First-principles data

Ba2AgIn3Sn4 (P-4m2, #115); DFT-r2SCAN; interband ε2 at 0.5 eV 40; interband ε2 at 0.75 eV 25; interband ε2 at 1 eV 16; interband ε2 at 1.25 eV 15; interband ε2 at 1.5 eV 24; interband ε2 at 2 eV 24
Mg2Pd8Ag (C2/m); DFT-r2SCAN; interband ε2 at 0.5 eV 80; interband ε2 at 0.75 eV 59; interband ε2 at 1 eV 44; interband ε2 at 1.25 eV 32; interband ε2 at 1.5 eV 25; interband ε2 at 2 eV 18
Hf2CoAs2 (P63/mmc); DFT-r2SCAN; interband ε2 at 3 eV 14; interband ε2 at 5 eV 11
WPd2Cu (R3m); DFT-r2SCAN; interband ε2 at 3 eV 16; interband ε2 at 5 eV 9.6
YNiRu2B (P4/mmm, #123); DFT-r2SCAN; interband ε2 at 0.5 eV 19; interband ε2 at 0.75 eV 29; interband ε2 at 1 eV 32; interband ε2 at 1.25 eV 27; interband ε2 at 1.5 eV 22; interband ε2 at 2 eV 21
Ba2PdZnAl6 (R-3m, #166); DFT-r2SCAN; interband ε2 at 0.5 eV 39; interband ε2 at 0.75 eV 33; interband ε2 at 1 eV 22; interband ε2 at 1.25 eV 28; interband ε2 at 1.5 eV 26; interband ε2 at 2 eV 25
MgRh3Al2 (P4/mmm, #123); DFT-r2SCAN; interband ε2 at 3 eV 11; interband ε2 at 5 eV 4.8
Zr2Zn3Sn (Fmmm); DFT-r2SCAN; interband ε2 at 3 eV 16; interband ε2 at 5 eV 11
Mg3Pt4B3 (I-43d, #220); DFT-r2SCAN; interband ε2 at 3 eV 15; interband ε2 at 5 eV 9.0
NiAl2Si2 (Immm); DFT-r2SCAN; interband ε2 at 0.5 eV 19; interband ε2 at 0.75 eV 21; interband ε2 at 1 eV 17; interband ε2 at 1.25 eV 13; interband ε2 at 1.5 eV 12; interband ε2 at 2 eV 20
Hf2Be17 (P63/mmc, #194); DFT-r2SCAN; interband ε2 at 3 eV 14; interband ε2 at 5 eV 12
ScZrPd2 (Fm-3m); DFT-r2SCAN; interband ε2 at 3 eV 4.7; interband ε2 at 5 eV 14
Ti4Ir5Cu (P4/mmm, #123); DFT-r2SCAN; interband ε2 at 0.5 eV 61; interband ε2 at 0.75 eV 36; interband ε2 at 1 eV 27; interband ε2 at 1.25 eV 19; interband ε2 at 1.5 eV 21; interband ε2 at 2 eV 23
Tl5PaS6 (C2/m, #12); r²SCAN+rVV10; interband ε2 at 0.5 eV 4.2; interband ε2 at 0.75 eV 1.4; interband ε2 at 1 eV 5.2; interband ε2 at 1.25 eV 4.6; interband ε2 at 1.5 eV 5.6; interband ε2 at 2 eV 5.4
Th3Si2 (P4/mbm, #127); DFT-r2SCAN; interband ε2 at 0.5 eV 78; interband ε2 at 0.75 eV 60; interband ε2 at 1 eV 43; interband ε2 at 1.25 eV 47; interband ε2 at 1.5 eV 40; interband ε2 at 2 eV 25
Y2MnGaC (P4/mmm); DFT-r2SCAN; interband ε2 at 0.5 eV 9.9; interband ε2 at 0.75 eV 15; interband ε2 at 1 eV 28; interband ε2 at 1.25 eV 24; interband ε2 at 1.5 eV 18; interband ε2 at 2 eV 18
Hf3Zr3PtBi2 (P-62m); DFT-r2SCAN; interband ε2 at 3 eV 13; interband ε2 at 5 eV 10
Cu3Ag (C2/m, #12); DFT-r2SCAN; interband ε2 at 0.5 eV 20; interband ε2 at 0.75 eV 5.0; interband ε2 at 1 eV 1.9; interband ε2 at 1.25 eV 0.88; interband ε2 at 1.5 eV 0.51; interband ε2 at 2 eV 5.8
BiGaO4 (Cmmm, #65); DFT-r2SCAN; interband ε2 at 3 eV 2.6; interband ε2 at 5 eV 2.6
LaY2Cu4Ga2 (C2/m, #12); DFT-r2SCAN; interband ε2 at 0.5 eV 69; interband ε2 at 0.75 eV 60; interband ε2 at 1 eV 41; interband ε2 at 1.25 eV 31; interband ε2 at 1.5 eV 26; interband ε2 at 2 eV 13
V3Ru5 (Cmmm, #65); DFT-r2SCAN; interband ε2 at 0.5 eV 77; interband ε2 at 0.75 eV 77; interband ε2 at 1 eV 57; interband ε2 at 1.25 eV 59; interband ε2 at 1.5 eV 53; interband ε2 at 2 eV 54
Sc4Ni13C4 (Cmmm, #65); DFT-r2SCAN; interband ε2 at 3 eV 13; interband ε2 at 5 eV 6.9
TaRuPt2 (P4/mmm); DFT-r2SCAN; interband ε2 at 3 eV 28; interband ε2 at 5 eV 12
Au6ZnAl2 (Fmmm, #69); DFT-r2SCAN; interband ε2 at 0.5 eV 29; interband ε2 at 0.75 eV 38; interband ε2 at 1 eV 32; interband ε2 at 1.25 eV 25; interband ε2 at 1.5 eV 21; interband ε2 at 2 eV 12
Y2AgGe2 (P4/mbm, #127); DFT-r2SCAN; interband ε2 at 3 eV 15; interband ε2 at 5 eV 9.3
gamma-TiCu; DFT-r2SCAN; interband ε2 at 3 eV 13; interband ε2 at 5 eV 10
Sc3Au2Sn3 (P-62m, #189); DFT-r2SCAN; interband ε2 at 3 eV 15; interband ε2 at 5 eV 7.5
SrAg6Sb2 (P4/mmm, #123); DFT-r2SCAN; interband ε2 at 0.5 eV 17; interband ε2 at 0.75 eV 17; interband ε2 at 1 eV 23; interband ε2 at 1.25 eV 24; interband ε2 at 1.5 eV 16; interband ε2 at 2 eV 7.7
Hf2Ir3Al (P63/mmc); DFT-r2SCAN; interband ε2 at 0.5 eV 59; interband ε2 at 0.75 eV 41; interband ε2 at 1 eV 27; interband ε2 at 1.25 eV 35; interband ε2 at 1.5 eV 36; interband ε2 at 2 eV 22
SrPt4B4 (I4/m, #87); DFT-r2SCAN; interband ε2 at 0.5 eV 41; interband ε2 at 0.75 eV 43; interband ε2 at 1 eV 32; interband ε2 at 1.25 eV 29; interband ε2 at 1.5 eV 24; interband ε2 at 2 eV 20
Mg3PtIn (Pmmn, #59); DFT-r2SCAN; interband ε2 at 3 eV 7.4; interband ε2 at 5 eV 3.3
Cu2TiTe3 (C2/m); DFT-r2SCAN; interband ε2 at 3 eV 9.7; interband ε2 at 5 eV 8.1